| Crystal | Symmetry | Theory | Shear modulus of elasticity [GPa] | Tensile modulus [GPa] |
|---|---|---|---|---|
| orthorhombic ThNi4Al | No. 65 | r2SCAN meta-GGA | 64 | 170 |
| hexagonal Y5C2Te3 | No. 187 | r2SCAN+rVV10 | 59 | 145 |
| trigonal SrNiTeO6 | No. 149 | r2SCAN+rVV10 | 56 | 144 |
| orthorhombic LuTc2AlC | No. 63 | r2SCAN meta-GGA | 67 | 176 |
| orthorhombic La3S4Br | No. 62 | r2SCAN+rVV10 | 32 | 82 |
| monoclinic PdHf3O8 | No. 3 | DFT (PBEsol) | 67 | 180 |
| SrBeSiO4 | P4122 | r2SCAN meta-GGA | 70 | 178 |
| hexagonal Sc3InB4 | No. 187 | r2SCAN meta-GGA | 103 | 245 |
| rhombohedral Cu2Mg3S4 | No. 166 | r2SCAN meta-GGA | 49 | 123 |
| tetragonal BeZn2P2 | No. 122 | r2SCAN meta-GGA | 43 | 111 |
| Zr3In5Te2 | I4/mmm | r2SCAN meta-GGA | 51 | 127 |
| KY2NiC5 | Pmn21 | r2SCAN meta-GGA | 26 | 71 |